Calculated properties

V_C-V_C in 3C-silicon carbide in F4̄3m (3C polytype, charge +1, spin 1/2, about Cs symmetry, nucleus: C with 4 Si at 1.87 to 2.02 Å, 3.43 Å from the atom with the most spin, mean of 2 alike) was studied in HSE, where its smallest-magnitude principal value of the ¹³C hyperfine tensor equals 33.5 MHz, its principal ¹³C hyperfine coupling constant of intermediate magnitude equals 33.9 MHz, its principal ¹³C hyperfine coupling constant of largest magnitude equals 47.3 MHz and its core contribution to A_iso(¹³C) equals -4.32 MHz.

F_C in cubic diamond (carbon) (charge +2, spin 1/2, about C3v symmetry, nucleus: C with 4 C at 1.53 to 1.55 Å, 2.53 Å from the atom with the most spin, mean of 3 alike, the lower in isotropic coupling's size of 2 such) was studied in HSE, where its smallest-magnitude principal value of the ¹³C hyperfine tensor equals 8.84 MHz, its principal ¹³C hyperfine coupling constant of intermediate magnitude equals 9.56 MHz, its principal ¹³C hyperfine coupling constant of largest magnitude equals 11.7 MHz and its core contribution to A_iso(¹³C) equals -0.16 MHz.